Compound	Space group	Case	Functional	Result
Tl$_2$Si$_2$O$_5$(100) surface	No. 225	-	r²SCAN	ionization potential 5.78 eV
Mg2ZrAlB8	P6/mmm	spin-orbit: if heavy	phonons alone in r²SCAN, at 300 K	phonon-limited resistivity at 300 K 7.61 μΩ cm; mean free path of electrons at 300 K in r2SCAN, with any correction for spin-orbit coupling 27.8 nm
Th$_5$Sb$_3$	No. 123	-	r²SCAN	volume 31.4 Å³ per atom
CuVO3	R3c	-	r²SCAN+U	bulk modulus 136 GPa
Cs$_7$Ag$_4$	No. 12	spin-orbit: if heavy	r²SCAN	logarithmic mean energy of the phonons that couple in r2SCAN, with any correction for spin-orbit coupling 3.1 meV; product of λ and the phonons' mean square energy 4 meV²
Li$_6$Y$_2$Mg$_{11}$	No. 166	-	r²SCAN	shear modulus 13 GPa; Young's modulus 35 GPa
Ti3V2Sn3	P63/mcm	-	r²SCAN	formation energy -0.29 eV per atom
monoclinic BaPtH3	C2/c	-	r²SCAN+rVV10	density 7.58 g/cm³; energy above competing phases 29 meV/atom; cohesive energy 3.72 eV/atom